non-crystalline In–Ga–Zn oxide with [In]:[Ga]:[Zn] = 3:1:2, O atom (bonded to 3 In and 1 Zn; 3.20 Å from the defect) at an O vacancy (charge +2; the missing O was bonded to 1 In and 2 Zn; nearest metals Zn at 2.2 Å, In at 2.6 Å, Zn at 2.9 Å, Zn at 3.2 Å and In at 3.2 Å) by DFT-r2SCAN (remark: such values missed their lab check; a learned potential made the glass) -> C_Q(¹⁷O) 2.92 MHz, EFG tensor asymmetry 0.50
ZnO (zinc monoxide), defect pair of a hydrogen interstitial defect and a copper-for-zinc substitution, charge +1, spin 1/2, about Cs symmetry, nucleus: Cu with 3 O at 1.84 to 1.90 Å and 1 H at 1.99 Å, part of the defect and with the most spin by DD-PBE0 on HSE06 geometries (remark: transition-metal guests' couplings missed their lab check; the orbital term is left out, and may be large) -> ⁶³Cu anisotropic hyperfine constant b (A∥ = a + 2b) -260 MHz
a free-standing (111) film of 5 cation layers cut from polar orthorhombic (Pca21) HfO2, polar axis c, with 4 H2O taken up on each face per 45 Å² cell by r2SCAN on r2SCAN+rVV10 geometries (remark: not checked against measurements) -> polymorph energy of the bulk from which the slab was cut, measured from the monoclinic (P21/c) bulk 61.7 meV per cation
a-SiO2 with an OH site density of 4.1 sites/nm², H2 adsorbed on a full inhibitor layer of HCOOH (bound by HCOOH + OH* → CHO2* + H2O; 4.1 per nm²), 1.45 nm² supercell by rev-vdW-DF2//r2SCAN+rVV10 (remark: r2SCAN+rVV10 missed its lab check on layers' densities and losses; one patch of a glass that a learned potential made; the slab has a lower form) -> adsorption energy for molecular (undissociated) adsorption, negative if favorable -0.08 eV
Hf3 Ni2 Si3 (Cmcm), r2SCAN-relaxed structure, a < b < c by DFT-PBEsol -> ballistic-limit conductance per cross-sectional area, current crossing the (001) plane 0.450 ×10¹⁵ S/m², ballistic-limit conductance per cross-sectional area, current crossing the (100) plane 0.306 ×10¹⁵ S/m², ballistic-limit conductance per cross-sectional area, current crossing the (010) plane 0.444 ×10¹⁵ S/m², ballistic-limit conductance per cross-sectional area, current crossing the (110) plane 0.338 ×10¹⁵ S/m², ballistic-limit conductance per cross-sectional area, current crossing the (101) plane 0.326 ×10¹⁵ S/m², ballistic-limit conductance per cross-sectional area, current crossing the (011) plane 0.441 ×10¹⁵ S/m²
gaseous InBr3(py), name: tribromo(pyridine)indium by binary-encounter-Bethe (BEB) theory on Hartree-Fock orbitals with an ωB97M-V threshold (remark: not checked against measurements) -> total ionization cross section at an incident electron energy of 70 eV 26.6 Å², total ionization cross section at an incident electron energy of 100 eV 25.6 Å², total ionization cross section at an incident electron energy of 200 eV 20.0 Å², total ionization cross section at an incident electron energy of 500 eV 11.7 Å², total ionization cross section at an incident electron energy of 1000 eV 7.12 Å²
β-Si3N4(0001) with 6.0 NH2 and 6.0 NH per nm², N atom (in F5H5HfN3W; bonded to 3 H and Hf; donating an H bond to F, donating an H bond to N) of the adsorbed product of the step Hf-N-H* + WF6 → Hf-N-WF5* + HF (earlier: HfCl4 binds at N-H and loses Cl as HCl, then NH3 replaces the grafted group's Cl with NH2, releasing HCl (three times)), coverage 0.67 per nm² by r2SCAN ΔSCF on r2SCAN+rVV10 geometries (remark: its lab check passed, but had no case like this; the product may have lower forms) -> EB(N 1s) (adsorbate-free surface E_vac = 0, calibrated to one experimental line) 403.95 eV, XPS chemical shift of N 1s from the substrate component 3.53 eV, N 1s XPS shift due to initial-state effects, measured from the substrate's own peak 2.12 eV, screening component of the substrate-referenced nitrogen 1s binding-energy shift 1.41 eV
strontium–mercury neutral-atom pair in isolation, lowest state identified, negative values mean the mercury end is negative by scalar-relativistic r2SCAN -> dipole moment with the atoms 0.35 Å apart -2.05 D, dipole moment with the atoms 0.4 Å apart -4.21 D, dipole moment with the atoms 0.45 Å apart -1.70 D, dipole moment with the atoms 0.5 Å apart 0.15 D, dipole moment with the atoms 0.6 Å apart -2.96 D, dipole moment with the atoms 0.7 Å apart -6.87 D
the second intermediate in the aqueous cleavage of the Si-O bond of Si(OH)2-O in the ring Si(OH)2O(Si(OH)2O) (a cluster model of strained SiO2) by water, 3 further explicit waters, in pure water, associative path; at this point: adduct by ωB97M-V/SMD//B3LYP-D4 -> WBI of the Si–O bond to the leaving group 0.37, partial charge on the central Si from IAO population analysis 1.89 e, IAO charge on the leaving O -0.99 e
symmetric [1-10] tilt grain boundary on the (114) plane in beta-tin by RPBE (remark: the same calculation in r2SCAN missed its lab check; a lower structure may exist; may depend on the cell's size; sensitive to the k-points) -> grain boundary energy per unit area 0.162 J m-2
CHCN adsorbed on the Al-terminated RuAl(100) surface by rev-vdW-DF2 -> minimum adsorbate–surface C–Al distance 2.16 angstrom, minimum adsorbate–surface N–Al distance 1.97 angstrom, adsorbate C–H bond length 1.09 angstrom, d_C–C of the adsorbed species 1.36 angstrom, adsorbate C–N bond length 1.21 angstrom
wurtzite AlN doped with 25% Sc on the cation sites, (0001) film, 0% biaxial strain, one Al36Sc12N48 SQS, single-domain by r2SCAN+rVV10 (remark: not checked against measurements) -> second-order elastic constant C11 333 GPa, second-order elastic constant C12 150 GPa, second-order elastic constant C13 130 GPa, second-order elastic constant C33 248 GPa, second-order elastic constant C44 107 GPa
substitutional Cd on the Ga site in freestanding GaS monolayer by dielectric-dependent range-separated hybrid r2SCAN (remark: such values missed their lab check) -> donor level (+/0) above Ev 1.11 eV, donor ionization energy (+/0) 3.19 eV, absolute (+1/0) transition level (vacuum level = 0) -6.23 eV, acceptor ionization energy (0/-) 1.76 eV, acceptor level (0/-) below Ec 2.53 eV, absolute (0/-1) transition level (vacuum level = 0) -5.57 eV
entrance-channel complex for gas-phase formation of Si3H8 from Si2H6 and SiH2 by insertion, singlet spin state by ωB97X-D3(BJ) -> distance between the Si and H atoms whose bond is broken in the reaction 1.61 angstrom, Mayer bond order of the reaction's scissile Si–H bond 0.55, internuclear distance R(Si–Si) of the bond created by the reaction 2.54 angstrom, MBO(Si–Si) for the bond made in the reaction 0.53, r(Si–H) for the bond made in the reaction 1.77 angstrom, Mayer bond order (MBO) of the Si–H bond created during the reaction 0.39
interstitial Cl in amorphous Ga-Zn oxide (Ga:Zn = 5:1), at a site where it rests at charge -1 as a chloride ion, with Cl bonded to Ga at 2.30 Å, Zn at 2.33 Å, Zn at 2.81 Å, Fermi level at the conduction band minimum, against ½Cl2 by DFT-r2SCAN (remark: a learned potential made the glass; not checked against measurements; one site in one model; includes a lasting rearrangement of the glass) -> formation energy in charge state -1 -0.95 eV
the gas-phase dissociative electron attachment e⁻ + dioxane → C4H7O2⁻ (SMILES [CH]1COCCO1) + H, parent molecule: 1,4-dioxane by PBE0-D3(BJ)//ωB97X-D3(BJ) (remark: not checked against measurements) -> 0 K thermochemical limit for the reaction 3.77 eV
polar orthorhombic (Pca21) HfO2 with Al on 6.25% of the cation sites and Nb on 6.25% of the cation sites, stress-free, one quasi-random Hf28Al2Nb2O64 cell, uniform polarization reversal with the polar and spacer layers swapping roles by r2SCAN+rVV10 -> cell volume per cation at the saddle point 34.43 Å³, theoretical band gap (at the transition state) 3.9 eV
an interstitial O2 molecule in amorphous In-Ga oxide (In:Ga = 1:5), at a site beside a void where it rests at charge 0 as a triplet O2 molecule, with O bonded to no metal, and O bonded to no metal by DFT-HSE06 (remark: a learned potential made the glass; not checked against measurements, and a related check on crystals missed; one site in one model; includes a lasting rearrangement of the glass) -> effective correlation energy U 0.36 eV
surface decomposition of CH2C* to CHC* + H* on the Si termination of tetragonal-phase MoSi2(112) by harmonic transition-state theory on r2SCAN+rVV10//rev-vdW-DF2 (remark: the same calculation in rev-vdW-DF2 missed its lab check on barriers; the surface itself rearranges) -> lg(k_fwd/s⁻¹) at 200 °C -2.1, lg(k_fwd/s⁻¹) at 300 °C 0.6, lg(k_fwd/s⁻¹) at 400 °C 2.5
the reaction Al(CH3)2Cl* → Al(CH3)Cl* + CH3* on Al/Co-terminated CoAl(110) by optB88-vdW//rev-vdW-DF2 (remark: the same calculation in rev-vdW-DF2 missed its lab check; it probably has a faster way to split) -> activation energy (Ea) relative to the adsorbed reactant state 0.26 eV, apparent activation barrier, referenced to the gas-phase reactant -1.28 eV
amorphous InGaZnO4 with a low mass density of 5.53 g cm⁻³, In atom (bonded to 5 O; 3.99 Å from the defect) at interstitial H (charge +1; as a hydroxyl; nearest metals Zn at 2.5 Å, In at 2.6 Å, Zn at 2.6 Å, Ga at 2.7 Å and Zn at 2.9 Å) by LAK on r2SCAN geometries (remark: such values missed their lab check, which had only other elements; a learned potential made the glass; the structure isn't a minimum in HSE06; includes a lasting rearrangement of the glass) -> ¹¹⁵In C_Q 254 MHz
magnesium–nickel neutral-atom pair in isolation, pair energy minus the sum of the isolated-atom energies, lowest state found by scalar-relativistic ωB97M-V (remark: not checked against measurements) -> potential energy of interaction with the atoms 0.15 Å apart 11285.0 eV, potential energy of interaction with the atoms 0.2 Å apart 6450.0 eV, potential energy of interaction with the atoms 0.25 Å apart 4113.1 eV, potential energy of interaction with the atoms 0.3 Å apart 2707.9 eV, potential energy of interaction with the atoms 0.35 Å apart 1819.3 eV, potential energy of interaction with the atoms 0.4 Å apart 1262.4 eV
non-crystalline In–Ga–Zn oxide with [In]:[Ga]:[Zn] = 2:1:1, Zn atom (bonded to 5 O at 1.95 to 2.44 Å), quenched structure 6, no defects by LAK on r2SCAN geometries (remark: such values missed their lab check; a learned potential made the glass) -> ⁶⁷Zn quadrupole coupling C_Q (eQV_zz/h) -18.6 MHz
4H-carborundum (P6_3mc), tantalum-for-carbon substitution, 4H, C(k) site, q = +1, off-center Ta, no phonon-carrier scattering, n_def = 1×10²⁰ cm⁻³ by r2SCAN + T-matrix and Boltzmann transport (remark: this method missed its lab check on dopants that give free carriers; the defect's scattering is probably a little low) -> average phonon-defect scattering rate at 2 THz 5.8 ns⁻¹, average phonon-defect scattering rate at 3 THz 170 ns⁻¹, average phonon-defect scattering rate at 4 THz 650 ns⁻¹, average phonon-defect scattering rate at 6 THz 120 ns⁻¹, average phonon-defect scattering rate at 8 THz 230 ns⁻¹, average phonon-defect scattering rate at 12 THz 170 ns⁻¹